With r²SCAN+rVV10 on rev-vdW-DF2 geometries, we obtain for an ordered monolayer of the amine C12H27N (R-NH2 → RNH2*, R = dodecyl) on bare Ag(111) (remark: this kind of calculation missed its lab check; at one density or more, not every molecule is bonded to the surface) an optimal packing density among 3.97, 4.63 and 5.56 (lowest energy per molecule) of 5.56 molecules/nm².
Calculations on Mo(acac)3* → Mo(acac)2* + acac* on Si-precovered Mo(110) (11.4 Si/nm²) (1.75 nm² cell, acac: acetylacetonate) with rev-vdW-DF2 (remark: this method missed its lab check on clean surfaces' barriers; the barrier may be far too high, as the path may not begin at the reactant's lowest pose; the path may rise further; only an estimate, as no saddle converged) yield an E$_a$ from the adsorbed reactant of 1.23 eV and a saddle-point energy with respect to the gaseous reactant of -0.43 eV.
Calculations on OOH adsorbed on Ru(0001) with a precoverage of 2.9 PF$_3$ nm⁻² (1.02 nm² surface supercell) with optB88-vdW//rev-vdW-DF2 (remark: the same calculation in rev-vdW-DF2 missed its lab check on clean surfaces; an adsorbed state may be short-lived) yield a formation energy with H$_2$O(g) and H$_2$(g) as reference states of 2.48 eV.
Calculations on La,H-codoped polar orthorhombic Hf$_{0.5}$Zr$_{0.5}$O$_2$ (Pca2₁) with La on 6.25% of cation sites and H on 3.12% of anion sites (zero stress, single Hf$_{15}$Zr$_{15}$La$_2$O$_{62}$H$_2$ SQS, single domain, axis 1 ∥ long axis, axis 3 ∥ P (fluorite reference)) with DFT (LDA) (remark: not checked against measurements) yield a C$_{44}$ of 89 GPa, a C$_{55}$ of 89 GPa and a C$_{66}$ of 122 GPa.
Calculations on germanium substituting for magnesium in MgO in Fm-3m (spin-polarized, total moment 0 μB at charge state +2 and 1 μB at charge state +1) with DD-r²SCAN (remark: one charge is never the lowest (negative U); from an extrapolated curve; such values missed their lab check) yield a Franck–Condon relaxation energy in charge state +1 after a vertical transition from charge state +2 of 2.18 eV and a dimensionless Huang–Rhys coupling constant S for the defect relaxing in charge state +1 from its charge +2 geometry of 36.
Calculations on the carbon–carbon complex (C$_\text{O}$–C$_\text{O}$) in baddeleyite (ZrO$_2$) (charge +1, spin 1/2, on the O site with 3 Zr at a mean 2.09 Å and the O site with 3 Zr at a mean 2.09 Å, about C1 symmetry, nucleus: Zr with 6 O at 2.04 to 2.29 Å and 1 C at 2.36 Å, 3.27 Å from the atom with the most spin) with r²SCAN on HSE06 geometries (remark: hardly checked against measurements for such a metal; the orbital term is left out, and may be large; the isotropic part lacks core polarization; in a test radical the isotropic part was over 25% off the all-electron value) yield a ⁹¹Zr anisotropic hyperfine coupling constant b (A∥ = a + 2b) of -4.19 MHz.
With rev-vdW-DF2//r²SCAN+rVV10, we obtain for the reaction SnCl2(g) + H* → SnHCl2* (insertion in a surface bond) at a surface Si atom on H-passivated Si(111) (1.15 nm² surface cell) (remark: not checked against measurements) an initial-state adsorption energy ΔE$_{ads}$ (negative if energetically favourable) of -0.47 eV and an E(product) − E(separated reactants) of -0.28 eV.
With harmonic transition-state theory on RPBE//rev-vdW-DF2, we obtain for the surface reaction Pt(acac)2(ads) + H(ads) → Pt(acac)(ads) + Hacac(ads) on Pt(111) (Hacac: acetylacetone (enol), acac: acetylacetonate) (remark: the saddle is only one stage's, and another may be higher; DFT didn't follow the whole path) a common logarithm of the rate constant of the forward reaction in s⁻¹ per site, at 200 °C and unit coverages of -4.1, a common logarithm of the rate constant of the forward reaction in s⁻¹ per site, at 300 °C and unit coverages of -1.2, a common logarithm of the rate constant of the forward reaction in s⁻¹ per site, at 400 °C and unit coverages of 0.8 and a log10 of the reverse reaction rate per site in s⁻¹ at unit coverages and 300 °C of -6.9.
Calculations on the reaction Ir(EtCp)(cod)* → Ir(cyclo[C(CHCH3)CHCHCHCH])(cod)* + H* on Ir(211) precovered with 7.7 NH per nm² (1.82 nm² cell, cod: 1,5-cyclooctadiene) with harmonic transition-state theory on r²SCAN+rVV10//rev-vdW-DF2 (remark: the same calculation in rev-vdW-DF2 missed its lab check on clean surfaces' barriers; may be too fast, as any rise to the separated fragments isn't counted) yield a base-10 logarithm of the reaction probability per incident gas molecule at 300 °C, if not blocked by the layer of -4.4.
With HSE06 on r²SCAN geometries, we obtain for an O atom (bonded to 1 Ga and 2 Zn; 2.77 Å from the defect) at an O vacancy (charge +2; the missing O was bonded to 3 Ga; nearest metals Ga at 2.3 Å, Ga at 2.4 Å, Ga at 2.7 Å, Zn at 2.9 Å and Ga at 3.1 Å) in amorphous Ga-Zn oxide (Ga:Zn = 2:1) (remark: such values missed their lab check; a learned potential made the glass; includes a lasting rearrangement of the glass) a nuclear quadrupole coupling constant C_Q of ¹⁷O of 4.87 MHz.
With r²SCAN+rVV10, we obtain for InP(110) slab, initially bare, with N surface coverage of 4.1 atoms per square nanometre (surface unit cell of 1.47 nm²) (remark: a rebuilt layer, which a real surface needn't reach; from a provisional projection) an average N-P ICOHP for added N bonded to 2 P (at least one of them more than 0.6 Å above the N) of -10.15 eV and a mean ICOBI per N–P bond for added N coordinated to 2 P and lying more than 0.6 Å below at least one of them of 1.03.
Calculations on the beryllium–arsenic complex (Be$_\text{Si}$–As$_\text{Si}$) in 4H-SiC in P6$_3$mc (4H polytype, charge 0, spin 1/2, on the hexagonal site of Si and the quasi-cubic site of Si, about C1 symmetry, nucleus: As with 4 C at 1.89 to 1.94 Å, part of the defect, 4.51 Å from the atom with the most spin) with r²SCAN on HSE06 geometries yield a quadrupole coupling constant e²qQ/h of ⁷⁵As of -42.4 MHz and a spin density integrated over the atom's Voronoi cell of 0.002 electrons.
With PBE0-D3(BJ)//ωB97X-D3(BJ), we obtain for the gas-phase conversion of TaI$_5$ to Ta(SiCl$_3$)I$_4$ via silylation by SiHCl$_3$ with release of HI (remark: not checked against measurements) a H(TS) − H(separated reactants) at 298 K on the singlet (S = 0) surface of 93.9 kJ/mol.
Calculations on the reaction O-H* + O-La(iPrCp)2* → (O)2La(iPrCp)* + iPrCpH (later ligand exchange; following O-H* + La(iPrCp)3 → O-La(iPrCp)2* + iPrCpH; the grafted La is bonded to one O and two OH of the surface) on hydroxylated hexagonal La$_2$O$_3$(0001) with a surface OH concentration of 10.0 × 10¹⁴ cm⁻² (surface cell area 1.20 nm²) with r²SCAN+rVV10 yield a ZPE correction to E$_a$ of -0.07 eV and a zero-point correction to ΔE$_{rxn}$, to the separated products of 0.02 eV.
Calculations on an S vacancy near the interface of a-SiO$_2$ on ML MoS$_2$ (distance 1.5 Å from interface 1 into the MoS$_2$ monolayer, site bonded to 3 Mo atoms) with HISS (remark: one site in one model; shallow levels aren't counted; a nearby site is lower; a lower state of another sort isn't counted; includes a wider rearrangement of the stack; a broken-symmetry spin state) yield a stable charge state with the Fermi level at the VBM of monolayer MoS$_2$ of 0.00 e and a thermodynamically stable charge state q at E$_F$ = E$_c$ of monolayer MoS$_2$ of -2 e.
With DFT (LDA), we obtain for layer-doped Pca21 ZrO$_2$ (Al cation fraction 6.25%, adjacent cation planes parallel to the ab plane filled in succession, charge compensated by vacancies on 1.56% of the O sublattice) (zero stress, Zr$_{30}$Al$_2$O$_{63}$ supercell, lowest-energy unconstrained polarization switching path found for 32 formula units) (remark: not checked against measurements) a ferroelectric switching barrier of 29.4 meV per formula unit.
With r²SCAN on HSE06 geometries, we obtain for an interstitial silver atom in wurtzite GaN in P6$_3$mc (charge +2, spin 1/2, about Cs symmetry, nucleus: Ga with 4 N at 1.94 to 1.96 Å, 2.68 Å from the atom with the most spin) (remark: the isotropic part lacks core polarization; in a test radical the isotropic part was over 25% off the all-electron value) a ⁶⁹Ga isotropic hyperfine coupling of -21.2 MHz and a dipolar hyperfine coupling T(⁶⁹Ga) (A∥ = A$_{iso}$ + 2T) of 0.26 MHz.
With ωB97X-D3(BJ), we obtain for the transition state of the gas-phase abstraction Al(CH3CH(CH3)O)(CH3)2 + Cl → Al(CH3CH(CH3)O)(CH2)(CH3) + HCl (doublet-state reaction) a C···H separation in the bond undergoing cleavage of 1.70 angstrom, a Mayer bond index of the breaking C···H bond of 0.21, a length of the forming Cl–H bond of 1.38 angstrom and a Mayer bond order of the incipient Cl···H bond of 0.73.
Calculations on the oxygen-vacancy–fluorine complex near the interface of a-Al$_2$O$_3$-capped β-Ga$_2$O$_3$(-201) (at a depth of 6.0 Å inside the β-Ga$_2$O$_3$, measured from interface 1) with HISS (remark: one site in one model; not checked against measurements) yield a F binding energy at fixed charge state q = +1 (free-atom reference, positive = bound) of 6.57 eV, a binding energy (positive if bound) relative to a free F atom (Fermi level at the VBM of β-Ga2O3) of 2.25 eV, a binding energy (positive if bound) relative to a free F atom (Fermi level at mid-gap of β-Ga2O3) of 4.92 eV and a binding energy (positive if bound) relative to a free F atom (Fermi level at the CBM of β-Ga2O3) of 4.82 eV.
With PBEsol on HSE06 geometries, we obtain for Sn on Ga's site next to a vacancy of Ga in beta-Ga2O3 in C2/m (charge 0, spin 1, on the Ga site with 4 O at a mean 1.84 Å and the Ga site with 4 O at a mean 1.84 Å, about C2h symmetry, nucleus: Ga with 6 O at 1.92 to 2.08 Å, 1.98 Å from the atom with the most spin, mean of 4 alike) a ⁶⁹Ga quadrupole coupling constant of 11.2 MHz and a spin density integrated over the atom's Voronoi cell of -0.006 electrons.
Calculations on the sublimation HgI2(s) → HgI2(g) (layered structure, space group P42/nmc, 8 formula units per primitive cell) with rev-vdW-DF2 (remark: this method missed its lab check on differences between like compounds; probably too high, as the crystal has no thermal expansion or disorder) yield an entropy change on sublimation at 298 K and 1 bar of 153 J/(mol K).
With DFT-PBEsol, we obtain for Cl diffusion in bulk Rh (remark: the same calculation in r2SCAN missed its lab check) a diffusion activation energy Q, including any defect formation of 3.18 eV.
Calculations on an In atom (bonded to 5 O; 2.97 Å from the defect) at two interstitial H from a split H2 (charge 0; as one H on metal and a hydroxyl; the metals nearest to either H are Zn at 1.7 Å, Zn at 2.0 Å, In at 2.5 Å, In at 2.6 Å and In at 2.6 Å) in amorphous In-Ga-Zn oxide (In:Ga:Zn = 5:1:3) with LAK on r²SCAN geometries (remark: such values missed their lab check, which had only other elements; a learned potential made the glass) yield a quadrupole coupling constant C_Q of ¹¹⁵In of 123 MHz.
Calculations on Sb in solid solution in ZrB$_2$ in P6/mmm (chemical-potential range limited by precipitation of the pure elements or by vacancies forming spontaneously, without other compounds as competing phases) with PBEsol on r²SCAN geometries (remark: the same calculation in r2SCAN missed its lab check; may not be converged with the cell's size; this route is in doubt) yield an equilibrium activation energy for diffusion by the Zr vacancy mechanism, relative to its most stable site (Zr-rich limit) of 11.79 eV and an equilibrium E$_a$ for Zr-vacancy-assisted diffusion from the ground-state site, B-rich of 6.91 eV.
Calculations on Ta substituting for one Co atom at a depth of 1.9 Å in Co/Si-terminated CoSi$_2$(110) (tantalum relaxes away from the ideal site) with BEEF-vdW on rescaled rev-vdW-DF2 geometries (remark: the same calculation in rev-vdW-DF2 missed its lab check on pure metals; metastable, as the impurity lies lower away from the site) yield a Ta_Co defect formation energy (μ_Ta from solid Ta, μ_Co from ferromagnetic bulk Co) of 1.76 eV.
With DFT-r2SCAN, we obtain for an O atom (bonded to 4 In; 2.46 Å from the defect) at an O vacancy (charge +2; the missing O was bonded to 3 In; nearest metals In at 2.3 Å, In at 2.5 Å, In at 2.8 Å, In at 3.2 Å and In at 3.2 Å) in non-crystalline In-Zn oxide of metal composition In:Zn = 5:1 (remark: such values missed their lab check; a learned potential made the glass) a nuclear quadrupole coupling constant C_Q of ¹⁷O of -2.80 MHz and an asymmetry η$_Q$ of the quadrupole coupling tensor of 0.58.
Calculations on the reaction H* + H* → H2(g) (recombinative desorption) at two top atoms that face each other across a trough (Al-H and As-H) on otherwise clean AlAs(110) surface (1.36 nm² surface cell) with HSE06-D3(BJ)//r²SCAN+rVV10 (remark: r2SCAN+rVV10 missed its lab check on barriers) yield an activation energy of 0.66 eV and a reverse barrier from the adsorbed products of 0.94 eV.
With DFT-r2SCAN, we obtain for mercury-doped GaAs (F-43m) with a dopant concentration of 3.4×10²⁰ atoms/cm³ (1.56% of the gallium replaced) (periodic charge-neutral doping, pristine r2SCAN lattice constants, SOC not included) (remark: not checked against measurements) an undoped-host L-valley offset E$_L$ − E$_c$ of 0.410 eV and a conduction valley shift (E$_L$ − E$_c$)_doped − (E$_L$ − E$_c$)_undoped of 0.004 eV.
Calculations on the hydrogen–vacancy complex (H$_\text{i}$–v$_\text{Si}$) in α-quartz SiO$_2$ in P3$_2$21 (net spin moment: 1 μB for charge -2, 0 μB for charge -3, metastable defect configuration for charge -2) with DFT-HSE06 (remark: one charge is never the lowest (negative U); an unsure charge correction; such barriers missed their lab check, and real ones can be far lower) yield a ΔE$_b$ for electron capture, q = -2 (classical, from potential energy curves along the configuration coordinate) of 0.88 eV, a non-radiative electron-capture barrier by Marcus theory, starting from charge state -2 of 1.03 eV and a Marcus barrier for valence-band hole capture by the -3 charge state of 1.60 eV.
With LAK on r²SCAN geometries, we obtain for an O atom (bonded to 2 In and 2 Zn; 3.13 Å from the defect) at an O vacancy holding two H (charge 0; as two H on metals; the missing O was bonded to 4 In; nearest metals In at 1.9 Å, In at 2.1 Å, In at 2.4 Å, In at 2.6 Å and In at 3.4 Å) in amorphous In-Zn oxide (In:Zn = 2:1) (remark: such values missed their lab check; a learned potential made the glass) a nuclear quadrupole coupling constant C_Q of ¹⁷O of 2.08 MHz.
With r²SCAN+rVV10, we obtain for the reaction Si-O + NH3 → Si-NH2 + H-O of one molecule with one Si-O bond in a-Zn$_2$SiO$_4$ (one typical bond, r(Si–O) = 1.61 Å, CN(attacked Si) = 4 O, CN(leaving O) = 1 Si + 2 Zn, θ at O = 108°, 143° relative to the bond) (remark: barely checked against measurements; a learned potential made the glass; other bonds change too; probably about 0.2 eV too low, to judge by coupled cluster on molecules; the search is unsure in glasses with a metal; the attacked bond doesn't fully break) a saddle-point energy (isolated molecule + pristine glass taken as zero) of 1.86 eV.
With ωB97M-V//ωB97X-D3(BJ), we obtain for the gas-phase dissociative ionization e⁻ + Nb(iPr)Cl4 → Nb(iPr)Cl3⁺ + Cl + 2 e⁻ (remark: not checked against measurements) a thermochemical onset at 0 K of 10.25 eV.